DFT results

Within r2SCAN+rVV10, a bilayer of H-MoSeTe (Te-Mo-Se from the bottom) on H-MoSeTe (Se-Mo-Te from the bottom) midway between AbA BaB and AbA CbC stacking (stacking listed bottom to top, anions in uppercase) (remark: not checked against measurements) is found to have a total energy minus that of the AbA BaB stacking sequence of 33.73 meV per unit cell and an interlayer gap Δz between the interfacial atomic planes of 3.817 Å.